{"compound": "dipalladium silicide", "space_group": "P-62m, #189", "system": "interstitial Re diffusion", "method": "PBEsol on r2SCAN geometries", "remark": "not checked against measurements; a lower path may be missing", "migration barrier (along [001]) [eV]": 2.81, "solution energy at the highest saddle (against bulk Re) [eV]": 5.56, "migration barrier as a true interstitial, never resting on a host atom's site [eV]": 2.79}
{"compound": "ZrB2", "space_group": "P6/mmm", "system": "Ag migration by the interstitial mechanism", "method": "HSE06 on r2SCAN geometries", "remark": "not checked against measurements; a lower path may be missing; a hybrid on so coarse a k-mesh is unreliable in a metal", "migration barrier (within the (001) plane) [eV]": 4.03}